First-principles data

Calculations on a defect pair of a lithium substitutional on gallium and an oxygen vacancy in beta-gallium sesquioxide [C2/m, monoclinic] (with the Ga site 4-coordinated by O (⟨d⟩ = 1.84 Å) and the O site 3-coordinated by Ga (⟨d⟩ = 1.91 Å), net spin moment 2 μ_B at q = +2, 1 μ_B at q = +1) with r2SCAN (remark: one charge would lose its carrier to a band; such values missed their lab check) yield an effective phonon energy ħΩ in charge state +2, along the +2/+1 configuration coordinate of 30 meV, a relaxation energy in charge state +1, from the equilibrium geometry of charge state +2 of 0.81 eV, a Huang–Rhys factor S for relaxation in charge state +1 from the geometry of charge state +2 of 19, an effective phonon energy ħΩ in charge state +1, along the +2/+1 configuration coordinate of 34 meV and a full width at half maximum of the emission band at 0 K for electron capture at charge +2 of 0.44 eV.